## an isolated pair of neutral Sn and W atoms, lowest electronic state found, classical scattering by the repulsive part of the potential, by centre-of-mass energy
scalar-relativistic MP2 results
remark: not checked against measurements
momentum-transport cross section for collisions at 100 eV: 5.54 Å²

## a-InGaZnO (In:Ga:Zn = 2:3:1), O vacancy (charge +1; the missing O was bonded to 1 In and 2 Ga; nearest metals Ga at 1.7 Å, In at 2.1 Å, Ga at 2.6 Å, Ga at 2.6 Å and Ga at 3.4 Å)
r2SCAN results
remark: not checked against measurements; a learned potential made the glass; this form is never the stable one in HSE06
standard deviation of the complete electron paramagnetic resonance line shape from hyperfine coupling to indium, gallium and hydrogen nuclei: 108.1 mT
overall ESR hyperfine broadening from In, Ga and H nuclei (standard deviation σ, single dominant nucleus excluded): 35.3 mT
spin delocalization (participation ratio, fraction of the ~170-atom cell): 0.031